Calculated properties

Within DD-PBE0 on HSE06 geometries, cobalt substituting for titanium (Co$_{Ti}$) in anatase TiO$_{2}$ in I4$_{1}$/amd (defect charge -2, electron spin 3/2, point symmetry ~C2) is found to have a net spin magnetization summed over all Co sites of 2.69 electrons, a net spin magnetization summed over all O sites of 0.24 electrons and a net spin magnetization summed over all Ti sites of 0.08 electrons.